Formula  Case  Functional  Remark  Reaction enthalpy at 298 K [eV]
reaction TiCl4(g) + 5/2 [AlI3]2(g) + 7/2 H2(g) → TiAl(s) + 4 AlClI2(g) + 7 HI(g)  -  ωB97M(2) with measured sublimation enthalpies and rev-vdW-DF2's formation energy of the solid  the same calculation in ωB97M-V missed its lab check  8.53
reaction 2 NiCp2(g) + 3 SiH2Cl2(g) → Ni2Si(s) + 4 CpH(g) + 2 SiCl2(g) + 2 HCl(g)  -  ωB97M-V with measured sublimation enthalpies and rev-vdW-DF2's formation energy of the solid  this method missed its lab check  1.17
IrF6 (g) + 3 CH3CH(CH3)OH (g) = Ir (s) + 3 CH3C(CH2)OH (g) + 6 HF (g)  -  ωB97M-V with measured sublimation enthalpies  this method missed its lab check  -4.14
the reaction TiCl4(g) + 2 SiCl4(g) + 6 H2(g) → TiSi2(s) + 12 HCl(g)  -  CCSD(T) with measured sublimation enthalpies and rev-vdW-DF2's formation energy of the solid  -  8.23
reaction Ru(C2H5)Cp(CO)2(g) + 16/3 O3(g) → Ru(s) + 9 CO2(g) + 5 H2(g)  -  ωB97M(2) with measured sublimation enthalpies  the same calculation in ωB97M-V missed its lab check  -43.37
reaction Ni(CH2CHCH2)Cp(g) + 2 SiH3Cl(g) → NiSi(s) + 8/5 CpH(g) + SiCl2(g) + 16/5 H2(g)  -  CCSD(T) with measured sublimation enthalpies and rev-vdW-DF2's formation energy of the solid  -  0.33
reaction MoCp(CO)2(NO)(g) + 5 O2(g) → Mo(s) + 6 CO2(g) + CO(g) + 5/2 H2(g) + 1/2 N2(g)  -  ωB97M(2) with measured sublimation enthalpies  the same calculation in ωB97M-V missed its lab check  -22.65
the reaction Pt(acac)2(g) + 2 SiH3Cl(g) → PtSi(s) + 2 CH3C(O)CHCCH2(g) + SiCl2(g) + 2 H2(g) + 2 H2O(g)  acac: acetylacetonate  CCSD(T) with measured sublimation enthalpies and rev-vdW-DF2's formation energy of the solid  -  1.54
reaction 7 AlH3(N(CH3)3)(g) + TiCl4(g) → Al3Ti(s) + 4 AlH2Cl(g) + 7 N(CH3)3(g) + 13/2 H2(g)  -  CCSD(T) with measured sublimation enthalpies and rev-vdW-DF2's formation energy of the solid  -  2.42
reaction Rh(C2H4)2(acac)(g) + 18 O3(g) → Rh(s) + 9 CO2(g) + 11/2 H2(g) + 18 O2(g) + 2 H2O(g)  acac: acetylacetonate  ωB97M-V with measured sublimation enthalpies  this method missed its lab check  -72.44
the reaction 1/2 Co2(CO)8(g) + 6 SiH2Cl2(g) → CoSi2(s) + 4 SiHCl3(g) + 4 CO(g) + 4 H2(g)  -  ωB97M(2) with measured sublimation enthalpies and rev-vdW-DF2's formation energy of the solid  the same calculation in ωB97M-V missed its lab check  2.28
the reaction NbCp(CO)4(g) + 4 SiH3Cl(g) → NbSi2(s) + 5/3 CH3CCH(g) + 2 SiCl2(g) + 4 CO(g) + 31/6 H2(g)  -  ωB97M(2) with measured sublimation enthalpies and rev-vdW-DF2's formation energy of the solid  the same calculation in ωB97M-V missed its lab check  5.31
the reaction CoH(PF3)4(g) + SiH3N(CH3)2(g) → CoSi(s) + 4 PF3(g) + CH3NCH2(g) + 5/2 H2(g)  -  ωB97M-V with measured sublimation enthalpies and rev-vdW-DF2's formation energy of the solid  this method missed its lab check  0.86
reaction 3 Mo((CH3)3CN)2(N(CH3)2)2(g) + SiH3CH3(g) → Mo3Si(s) + 6 CH3C(CH2)CH3(g) + 6 CH3NCH2(g) + HCN(g) + 17/2 H2(g) + 5/2 N2(g)  -  ωB97M-V with measured sublimation enthalpies and rev-vdW-DF2's formation energy of the solid  this method missed its lab check  5.63
reaction Ru(dmbd)(CO)3(g) + 6 AlH3(N(CH3)3)(g) → RuAl6(s) + dmbd(g) + 6 N(CH3)3(g) + 3 CO(g) + 9 H2(g)  dmbd: 2,3-dimethylbutadiene  ωB97M-V with measured sublimation enthalpies and rev-vdW-DF2's formation energy of the solid  this method missed its lab check  0.23
the reaction [RuCl2(CO)3]2(g) + 5 SiH4(g) → Ru2Si3(s) + 2 SiCl2(g) + 6 CO(g) + 10 H2(g)  -  ωB97M-V with measured sublimation enthalpies and rev-vdW-DF2's formation energy of the solid  this method missed its lab check  -0.26
reaction Rh(CH2CHCH2)3(g) + Al(CH3)3(g) + 7/3 H2(g) → RhAl(s) + 29/9 CH3CHCH2(g) + 7/3 CH4(g)  -  ωB97M(2) with measured sublimation enthalpies and rev-vdW-DF2's formation energy of the solid  the same calculation in ωB97M-V missed its lab check  -5.03
reaction Ru(acac)2(CO)2(g) + AlCl3(g) + 5/2 H2(g) → RuAl(s) + 2 CH3CCC(CH3)O(g) + 2 CO(g) + 3 HCl(g) + 2 H2O(g)  acac: acetylacetonate  ωB97M(2) with measured sublimation enthalpies and rev-vdW-DF2's formation energy of the solid  the same calculation in ωB97M-V missed its lab check  6.96
reaction MoOCl4(g) + 6 SiHCl3(g) + H2(g) → MoSi2(s) + 4 SiCl4(g) + 6 HCl(g) + H2O(g)  -  CCSD(T) with measured sublimation enthalpies and rev-vdW-DF2's formation energy of the solid  -  -1.08
the reaction NiCp(NO)(g) + AlI3(g) + 9/2 H2(g) → NiAl(s) + CpH(g) + NH3(g) + H2O(g) + 3 HI(g)  -  ωB97M-V with measured sublimation enthalpies and rev-vdW-DF2's formation energy of the solid  this method missed its lab check  -3.12
reaction 3 Rh(acac)(CO)2(g) + 8 SiH3Cl(g) → Rh3Si4(s) + 3 CH3CCH(g) + 4 SiCl2(g) + 3 CH2CO(g) + 6 CO(g) + 21/2 H2(g) + 3 H2O(g)  acac: acetylacetonate  ωB97M-V with measured sublimation enthalpies and rev-vdW-DF2's formation energy of the solid  this method missed its lab check  8.90
the reaction Ta(N(CH3)2)5(g) + 3 Al(CH3)3(g) + 2 H2(g) → Al3Ta(s) + 5 CH3NCH2(g) + 9 CH4(g)  -  ωB97M-V with measured sublimation enthalpies and rev-vdW-DF2's formation energy of the solid  this method missed its lab check  -0.10
the reaction Ni(Me-amd)2(g) → Ni(s) + 2 CH3NC(CH3)NCH2(g) + H2(g)  Me-amd: N,N'-dimethylacetamidinate  ωB97M(2) with measured sublimation enthalpies  the same calculation in ωB97M-V missed its lab check  2.30
the reaction 3 Ir(acac)(CO)2(g) + 5/3 Si3H8(g) → Ir3Si5(s) + 3 CH3C(O)CHCCH2(g) + 3/2 CO2(g) + 9/2 CO(g) + 20/3 H2(g) + 3/2 H2O(g)  acac: acetylacetonate  ωB97M(2) with measured sublimation enthalpies and rev-vdW-DF2's formation energy of the solid  the same calculation in ωB97M-V missed its lab check  2.07
reaction 6 Al(N(CH3)2)3(g) + 1/2 [ScBr3]2(g) → Al3Sc(s) + 3 AlBr(g) + 18 CH3NCH2(g) + 9 H2(g)  -  ωB97M-V with measured sublimation enthalpies and rev-vdW-DF2's formation energy of the solid  this method missed its lab check  29.66